compound & system & theory & mean Bader charge of Zr [e] & mean Bader charge of O [e] \\
\hline
antipolar Pbca phase of ZrO$_{2}$ & coherent with the (011) plane of the polar phase at +1% biaxial strain, in its own most stable orientation & r2SCAN+rVV10 & 2.69 & -1.35 \\